r2SCAN+D3(BJ) run on Y4ZnN3 (space group P63/mmc), neutral Zn vacancy, 48-atom cell, from the pure elements (remark: doubtful: it includes the strain energy of another functional's geometry) finished: energy of formation = 0.99 eV
DFT-LDA run on SrPO3F (space group P2_1/c), neutral O vacancy (site 2 of 3), 24 atoms per supercell, pure elements as reference (remark: doubtful: it includes the strain energy of another functional's geometry) finished: energy of formation = 4.81 eV
PET-OMAD-S (machine-learned potential) run on La4SnSb2 (space group I-42d), neutral Sb vacancy, 28 atoms per supercell, pure elements as reference finished: energy of formation = 2.91 eV
BLYP run on Mg14NiSn (space group Amm2), neutral Mg vacancy (site 2 of 7), 32-atom cell, from the pure elements (remark: doubtful: it includes the strain energy of another functional's geometry) finished: energy of formation = 0.45 eV